Calculated properties

1. interstitial O at the (103)[010] symmetric tilt grain boundary in C11b WSi2, one solute atom per 1.00 nm²: PBEsol (remark: not checked against measurements) Rice-Wang strengthening energy per solute atom (positive = strengthening, negative = embrittling), solute left at its as-cleaved site -3.28 eV